DFT results

Within r2SCAN+D3(BJ), a (110)-oriented surface of zinc carbodiimide (ZnCN2) (space group No. 122) (15.5 Å thick film) is found to have a specific surface energy of 0.53 J/m2.